Simulation summary

We ran DFT (r2SCAN) on an O atom (bonded to 1 Ga and 3 Zn; 2.45 Å from the defect) at an O vacancy (charge +2; the missing O was bonded to 1 Ga and 2 Zn; nearest metals Ga at 2.4 Å, Zn at 2.7 Å, Zn at 2.7 Å, Zn at 2.7 Å and Zn at 2.8 Å) in Ga-Zn-O in the amorphous phase (Ga:Zn at. ratio 1:5) (remark: such values missed their lab check; a learned potential made the glass) and found that its ¹⁷O quadrupolar coupling constant C_Q is -2.91 MHz and its ηQ is 0.37.
When an O atom (bonded to 2 In and 2 Zn; 3.50 Å from the defect) at an O vacancy holding one H (charge -1; as H on metal; the missing O was bonded to 3 In; nearest metals In at 2.1 Å, In at 2.6 Å, In at 2.6 Å, Ga at 2.6 Å and Ga at 3.1 Å) in amorphous In-Ga-Zn oxide (In:Ga:Zn = 2:1:3) is calculated with LAK on r2SCAN geometries (remark: such values missed their lab check; a learned potential made the glass; the structure isn't a minimum in HSE06; it may ionize in a larger cell; metals trap two of the electrons, and in HSE06 such forms are almost never as stable as charge +1), the ¹⁷O quadrupolar coupling constant C_Q is 1.53 MHz.
When an O atom (bonded to 3 Ga at 1.85 to 1.99 Å) in amorphous 3:1:1 indium-gallium-zinc oxide (melt-quench model no. 7, without defects) is calculated with HSE06 on r2SCAN geometries (remark: such values missed their lab check; a learned potential made the glass), the ¹⁷O quadrupolar coupling constant C_Q is 5.26 MHz.
When an O atom (bonded to 4 In; 3.69 Å from the defect) at interstitial H (charge +1; as a hydroxyl; nearest metals In at 2.6 Å, In at 2.6 Å, In at 2.6 Å, In at 2.7 Å and In at 2.8 Å) in glassy In₂O₃ is calculated with LAK on r2SCAN geometries (remark: such values missed their lab check; a learned potential made the glass), the ¹⁷O quadrupolar coupling constant C_Q is -0.78 MHz.
When an O atom (bonded to 2 Ga and 1 Zn at 1.85 to 1.91 Å) in Ga-Zn-O in the amorphous phase (Ga:Zn at. ratio 1:1) (melt-quench model no. 4, without defects) is calculated with HSE06 on r2SCAN geometries (remark: such values missed their lab check; a learned potential made the glass), the ¹⁷O quadrupolar coupling constant C_Q is 5.65 MHz.
We ran DFT (r2SCAN) on an O atom (bonded to 4 In; 2.97 Å from the defect) at interstitial H (charge -1; as a hydroxyl; nearest metals In at 2.5 Å, In at 2.5 Å, Ga at 2.5 Å, Ga at 2.6 Å and In at 2.6 Å) in In-Ga-O in the amorphous phase (In:Ga at. ratio 1:2) (remark: such values missed their lab check; a learned potential made the glass; metals trap two of the electrons, and in HSE06 such forms are almost never as stable as charge +1) and found that its ¹⁷O quadrupolar coupling constant C_Q is -2.98 MHz and its ηQ is 0.76.
We ran LAK on r2SCAN geometries on an O atom (bonded to 2 Ga and 2 Zn; to 1 Ga and 3 Zn without the defect; 3.64 Å from the defect) at an O vacancy (charge 0; the missing O was bonded to 1 Ga and 3 Zn; nearest metals Zn at 1.4 Å, Zn at 1.8 Å, Zn at 1.8 Å, Ga at 3.2 Å and Zn at 3.2 Å) in amorphous Ga-Zn oxide (Ga:Zn = 1:2) (remark: such values missed their lab check; a learned potential made the glass; includes a lasting rearrangement of the glass) and found that its ¹⁷O quadrupolar coupling constant C_Q is 3.11 MHz.
When an O atom (bonded to 3 In and 1 Zn; 2.83 Å from the defect) at interstitial H (charge -1; as H on metal; nearest metals Zn at 1.6 Å, Zn at 2.4 Å, In at 2.7 Å, In at 3.3 Å and In at 3.4 Å) in In-Zn-O in the amorphous phase (In:Zn at. ratio 2:1) is calculated with LAK on r2SCAN geometries (remark: such values missed their lab check; a learned potential made the glass; usually not the lowest form at this charge), the ¹⁷O quadrupolar coupling constant C_Q is 3.29 MHz.
We ran DFT (r2SCAN) on an O atom (bonded to 1 In, 1 Ga and 1 Zn; 3.07 Å from the defect) at an O vacancy (charge 0; the missing O was bonded to 2 Ga and 1 Zn; nearest metals Zn at 1.6 Å, Ga at 1.7 Å, Ga at 2.3 Å, Ga at 2.8 Å and Zn at 3.7 Å) in amorphous In-Ga-Zn oxide (In:Ga:Zn = 1:2:1) (remark: such values missed their lab check; a learned potential made the glass) and found that its ¹⁷O quadrupolar coupling constant C_Q is 3.81 MHz and its ηQ is 0.44.
When an O atom (bonded to 3 Ga; 3.73 Å from the defect) at an O vacancy holding one H (charge +1; as H on metal; the missing O was bonded to 1 In and 2 Ga; nearest metals Ga at 1.9 Å, Ga at 2.1 Å, In at 2.2 Å, Ga at 3.6 Å and Ga at 3.6 Å) in amorphous In-Ga oxide (In:Ga = 1:5) is calculated with DFT (r2SCAN) (remark: such values missed their lab check; a learned potential made the glass), the ¹⁷O quadrupolar coupling constant C_Q is 5.36 MHz and the ηQ is 0.53.
We ran DFT (r2SCAN) on an O atom (bonded to 2 Ga and 1 Zn; 3.29 Å from the defect) at an O vacancy (charge +2; the missing O was bonded to 1 In, 1 Ga and 1 Zn; nearest metals In at 2.2 Å, Ga at 2.3 Å, Zn at 2.4 Å, Zn at 3.2 Å and Zn at 3.3 Å) in amorphous 1:1:2 indium-gallium-zinc oxide (remark: such values missed their lab check; a learned potential made the glass) and found that its ¹⁷O quadrupolar coupling constant C_Q is 3.10 MHz and its ηQ is 0.57.
When an O atom (bonded to 3 Ga; 2.89 Å from the defect) at interstitial H (charge -1; as a hydroxyl; nearest metals Ga at 2.4 Å, Ga at 2.4 Å, Ga at 2.9 Å, Ga at 3.3 Å and Ga at 3.4 Å) in glassy Ga₂O₃ is calculated with LAK on r2SCAN geometries (remark: such values missed their lab check; a learned potential made the glass; metals trap two of the electrons; includes a lasting rearrangement of the glass), the ¹⁷O quadrupolar coupling constant C_Q is 4.12 MHz.